Calculated properties

According to r2SCAN, a neutral Ti vacancy in Zr3Ti6SbO20 [P2] has a vacancy-induced Δμ_tot of 0.00 μ_B.
According to r2SCAN+rVV10, a neutral Te-site vacancy (VTe) in YSr2KTe4 [Cmmm] has a vacancy-induced Δμ_tot of 0.00 μ_B.
At the r2SCAN level, a neutral Zn vacancy in Ag2ZnSnS4 [I-42m] shows a vacancy-induced Δμ_tot of 0.00 μ_B.
According to r2SCAN+rVV10, a neutral Hg-site vacancy (VHg) in HgBaS2 [Pmc21] has a vacancy-induced Δμ_tot of 0.00 μ_B.
According to HSE06+D3, a neutral Se-site vacancy (VSe) in LuGeSe3 [R-3] has a vacancy-induced Δμ_tot of 0.00 μ_B.
At the r2SCAN level, a neutral O-site vacancy (VO) in NbO5As [Cc] shows a vacancy-induced Δμ_tot of 0.00 μ_B.
According to r2SCAN+U, a neutral vanadium-site vacancy (v_V) in vanadium(II) phosphate (V3(PO4)2) [Pca21] has a vacancy-induced Δμ_tot of 1 μ_B.
According to PBEsol, a neutral Nb-site vacancy (VNb) in Nb2MgO4 [Pbcn] has a vacancy-induced Δμ_tot of 1.21 μ_B.
At the r2SCAN level, a neutral O-site vacancy (VO) in PaBiK2O6 [P4/mmm] (remark: unsure) shows a vacancy-induced Δμ_tot of 0.00 μ_B.
According to r2SCAN, a neutral O-site vacancy (VO) in Ta3MnO6 [Immm] has a vacancy-induced Δμ_tot of 0.32 μ_B.
At the r2SCAN level, a neutral Zn-site vacancy (VZn) in ZnBeSi2As4 [I-4] shows a vacancy-induced Δμ_tot of 0.00 μ_B.
At the r2SCAN level, a neutral Zn-site vacancy (VZn) in ZnIrCa [Cmcm] shows a vacancy-induced Δμ_tot of 0.00 μ_B.
According to r2SCAN+rVV10, a neutral Se-site vacancy (VSe) in Mo3Li2Se3S [P1] has a vacancy-induced Δμ_tot of 0.00 μ_B.
According to r2SCAN, a neutral Fe-site vacancy (VFe) in Al10Ni5Fe4 [I4/m] has a vacancy-induced Δμ_tot of 1.32 μ_B.
According to r2SCAN+rVV10, a neutral Te-site vacancy (VTe) in Sr10Sb2Te7 [Cmcm] has a vacancy-induced Δμ_tot of 0.00 μ_B.
According to r2SCAN, a neutral Cu-site vacancy (VCu) in Sn4AlCu3Ir2Hf5 [Cmc21] has a vacancy-induced Δμ_tot of 0.00 μ_B.